Calculated properties

| formula | symmetry | method | result |
|---|---|---|---|
| monoclinic Nb₂Mo₂C₃ | No. 12 | r²SCAN | absorptive part of the interband relative permittivity at 3 eV 20; absorptive part of the interband relative permittivity at 5 eV 12 |
| orthorhombic silicon disulfide (SiS₂) | No. 33 | r²SCAN | elastic stiffness C11 71.5 GPa; elastic stiffness C12 23.2 GPa; elastic stiffness C13 4.3 GPa; elastic stiffness C22 35.1 GPa; elastic stiffness C23 12.8 GPa; elastic stiffness C33 88.1 GPa |
| orthorhombic Ca₃Ag₆Sn₅ | No. 71 | r²SCAN | 3d-projected local density of states at the Fermi level per eV per calcium atom 0.37; 4d-projected local density of states at the Fermi level per eV per silver atom 0.069; 5s-projected local density of states at the Fermi level per eV per tin atom 0.042; 5p-projected local density of states at the Fermi level per eV per tin atom 0.61 |
| tetragonal Ca₄ScZn₅ | No. 123 | r²SCAN | 3d-projected local density of states at the Fermi level per eV per calcium atom 0.59; 3d-projected local density of states at the Fermi level per eV per scandium atom 1.12; 3d-projected local density of states at the Fermi level per eV per zinc atom 0.007 |